DFT results

| Formula | Case | Method | Remark | Quadrupole coupling eQVzz/h of ⁷⁵As [MHz] | Net spin on the atom (in its Voronoi cell) [electrons] |
|---|---|---|---|---|---|
| zinc-blende gallium monoarsenide | Pd-on-Ga substitution, charge -1, spin 1, about C3v symmetry, nucleus: As with 3 Ga at 2.42 to 2.45 Å and 1 Pd at 2.44 Å, 2.44 Å from the atom with the most spin, mean of 3 alike | r2SCAN on HSE06 geometries | the ground state is unsure; sensitive to the k-mesh | -20.3 | 0.215 |